First-principles data

Formula; Space group; System; Theory; Remark; Result
amorphous In-Ga-Zn oxide (In:Ga:Zn = 10:1:1); -; "O atom (bonded to 3 In and 1 Zn; 3.27 Å from the defect) at interstitial H (charge +1; as a hydroxyl; nearest metals Zn at 2.5 Å, In at 2.8 Å, In at 2.9 Å, In at 2.9 Å and In at 3.0 Å)"; HSE06 on r2SCAN geometries; "such values missed their lab check; a learned potential made the glass"; ¹⁷O quadrupole coupling constant (C_Q) 1.90 MHz
amorphous Ta50Si20N30 with one Ta atom replaced by Hf; -; averaged over sites; PBEsol on r2SCAN geometries; "not checked against measurements; a learned potential made the glass; sites were chosen for an easy hop of the host's atom"; "binding energy to a neighboring Ta vacancy (positive = attractive) 0.24 eV; vacancy-mediated migration barrier into an adjacent Ta vacancy 1.38 eV; vacancy-hop activation energy relative to Ta self-diffusion (migration barrier difference minus binding energy) -0.63 eV"
amorphous oxide of Ga and Zn in the atomic ratio 1:2; -; "Zn atom (bonded to 4 O; 2.98 Å from the defect) at interstitial H (charge -1; as H on metal; nearest metals Zn at 1.7 Å, Ga at 1.8 Å, Ga at 2.7 Å, Zn at 2.8 Å and Zn at 3.0 Å)"; LAK on r2SCAN geometries; "such values missed their lab check; a learned potential made the glass; usually not the lowest form at this charge; includes a lasting rearrangement of the glass"; ⁶⁷Zn quadrupolar coupling constant C_Q 26.0 MHz
reaction SiH3N(CH3)2* → N(CH3)2* + SiH3* on Si-terminated CoSi2(111) precovered with 2.7 Me-amd per nm²; -; 1.49 nm² cell, Me-amd: N,N'-dimethylacetamidinate; r2SCAN+rVV10//rev-vdW-DF2; "the same calculation in rev-vdW-DF2 missed its lab check on clean surfaces' barriers; the layer has a lower arrangement that the search missed; the layer rearranges into a higher form than its reference, and a lower one may exist; only an estimate, as no saddle converged; it binds differently on the clean surface; the clean surface's cell may differ in width; the clean surface's value is doubtful"; transition-state destabilisation relative to the clean surface, both energies referenced to the gas (positive = less stable) 1.04 eV
Al(CH3)2Cl* dissociation to Al(CH3)2* + Cl* on the (100) face of Al-terminated RuAl carrying 1.9 PF3 per nm²; -; surface cell area 1.07 nm²; optB88-vdW//rev-vdW-DF2; "the same calculation in rev-vdW-DF2 missed its lab check on clean surfaces' barriers; an adsorbed state may be short-lived"; intrinsic activation energy of the surface step, from the adsorbed reactant 0.44 eV
cubic GaAs; -; S on the As site next to Cu on the Ga site, lowest-energy configuration for each charge state; HSE06; -; "V_rel (q = 0) -9.1 Å³; lower bound over defect orientations of the formation energy change per unit tensile biaxial strain in the (001) plane, defect charge 0 31 meV/%; maximum dE_f/dε over defect orientations for biaxial tensile strain in the (001) plane, charge state 0 81 meV/%; lowest slope of formation energy vs. tensile strain among defect orientations, uniaxial stress along [110], charge 0 7 meV/%; maximum ∂E_form/∂ε over orientations, uniaxial tension along [110] with lateral relaxation, charge state 0 73 meV/%"
the reaction CH3OH* → CH3O* + H* on Ru(10-15) precovered with 2.4 Me-amd per nm²; -; 1.69 nm² cell, Me-amd: N,N'-dimethylacetamidinate; r2SCAN+rVV10//rev-vdW-DF2; the same calculation in rev-vdW-DF2 missed its lab check on clean surfaces' barriers; "intrinsic activation energy of the surface step, from the adsorbed reactant 0.66 eV; E_a,rev (from separately adsorbed products) 1.36 eV"
reaction Rh(Me-amd)(CO)2* → Rh(Me-amd)(CO)* + CO* on Rh(111) precovered with 11.4 Al per nm²; -; 1.57 nm² cell, Me-amd: N,N'-dimethylacetamidinate; rev-vdW-DF2; "this method missed its lab check on clean surfaces' barriers; the surface itself rearranges; the layer rearranges into a higher form than its reference, and a lower one may exist; an adsorbed state may be short-lived; it may split as it lands; the layer has a lower arrangement that the search missed; the barrier may be far too high, as the path may not begin at the reactant's lowest pose; the search may have missed a lower arrangement of the layer; only an estimate, as no saddle converged"; intrinsic activation energy of the surface step, from the adsorbed reactant 0.44 eV
hydroxylated (0001) slab of wurtzite ZnO (bridging OH: 5.6 nm⁻²); -; "surface O atom (bonded to 2 Zn, and to Ga of the adsorbate; 0.2 Å above the adsorbate-free surface's top heavy atom) beside the adsorbed product of the step O-H* + GaCl3 → O-GaCl2* + HCl, θ = 0.92 nm⁻²"; r2SCAN on r2SCAN+rVV10 geometries; "the slab has an unscreened polarization field; the product may have lower forms"; "net Bader charge of the oxygen atom in the ground state -1.26 e; Bader charge of O with the core hole (hole charge included) -0.78 e"
HBr-covered tetragonal SrTiO3(001), SrO-terminated, at 2.5 HBr per nm², starting from the bare surface; -; 1.21 nm² surface cell; r2SCAN+rVV10; from a provisional projection; "⟨ICOHP⟩ of H–O bonds, added H bound to 1 O -9.25 eV; average H–O ICOBI of added H atoms coordinated to 1 O 0.72"
AuSn; P6_3/mmc, No. 194; NiAs-type phase, stretched in the [0001] direction under uniaxial stress conditions; r2SCAN; -; "lateral strain in the [2-1-10] direction at 1% elongation -0.3 %; lateral strain in the [2-1-10] direction at 2.5% elongation -0.8 %; lateral strain in the [2-1-10] direction at 5% elongation -1.7 %; lateral strain in the [2-1-10] direction at 6.2% elongation -2.2 %; lateral strain in the [2-1-10] direction at 6.6% elongation -2.3 %; lateral strain in the [2-1-10] direction at 7.5% elongation -2.7 %"
Ge dangling bond with three Ge back-bonds in the near-interface region of Ge(111) covered by GeO2; -; 1.0 Å into the Ge from interface 1, total charge 0, reaction: Ge• + H2 → Ge-H + H; HSE06 + transition-state theory with a kT/h prefactor; "one path at one site in one model; the released atom ends up bonded, not free; may include a change elsewhere in the stack; the reactants have a lower arrangement; not checked against measurements"; "log10 of the ZPE-corrected forward rate constant in s⁻¹ at 125 °C 1.2; log10 of the ZPE-corrected forward rate constant in s⁻¹ at 400 °C 6.2"